Computed values

Q: What does r2SCAN meta-GGA give for Be$_8$Ge$_8$NP$_{15}$ [#1]?
A: The shear modulus is 73 GPa and the Young's modulus of elasticity is 174 GPa.